Simulation summary

Nb6IrRh (space group Pm-3) / r2SCAN / crystal density: 10.38 g cm⁻³ / average nearest-neighbor distance: 2.646 Å / lattice parameter a: 5.147 Å / mean interatomic distance between rhodium and its 12 nearest neighbouring atoms: 2.878 Å / mean interatomic distance between iridium and its 12 nearest neighbouring atoms: 2.876 Å
Si3Ge2Sn (space group I-4m2), [001] axis strained uniaxially by +1.2% / OFR2 / calculated band gap: 0.3 eV
MoPt5 (space group Cmmm) / r2SCAN+rVV10 / E_form: -0.2 eV atom⁻¹
Be2Hg2Se3Te (space group R3m) / PET-MAD-S 1.6 (machine-learned potential) / G_Hill: 17.23 GPa / VRH-averaged elastic modulus E: 46.56 GPa / C11: 69.33 GPa / C12: 35.12 GPa / C13: 38.53 GPa / C33: 123.6 GPa
ordered MgS0.25Te0.75 (space group Amm2) / PBEsol / conduction-band effective mass: 0.23 mₑ
Ti2MnVPt4 (space group Cmmm) / PBEsol (remark: doubtful) / volume per atom: 14 Å3/atom
LiAgTa2O6 (space group R3) / PBEsol / conduction-band effective mass: 0.93 mₑ
YAu3Ge (space group P4mm) / PET-MAD-S 1.6 (machine-learned potential) / bulk elastic modulus: 108 GPa
MnP-type PdSi (space group Pnma), -3.6% uniaxial strain along [001], other dimensions held / r2SCAN / min. optical phonon freq. at Γ (imag. as negative): 93.48 1/cm
BaLaPt2Zn2 (space group P-3m1) / PBEsol / E_form: -0.7 eV atom⁻¹
Co2InB2 (space group Cmmm) / r2SCAN / DOS within ~0.4 eV of EF: 0.484 states/eV per atom / highest Γ-point phonon frequency of the simulation cell: 887.9 1/cm
Mg6GaSn (space group P4/mmm) / SevenNet-l3i5 (machine-learned potential) / E_form: -0.1 eV atom⁻¹
Ba3Lu2O7 (space group I4/mmm) / r2SCAN+D3(BJ)-ATM / E_form: -3.0 eV atom⁻¹
theta-Al2O3 (space group C2/m), -2% biaxial strain parallel to (001) / r2SCAN+D4 / calculated minimum direct energy gap: 6.155 eV [observed: unstrained Al2O3 (α (sapphire), R-3c): band gap 8.8 eV]
Ba2N2Br (space group C2/c) / HSE06 / volume per atom: 25 Å3/atom
Cu2CdSiTeS3 (space group Cm) / r2SCAN / E_form: -0.5 eV atom⁻¹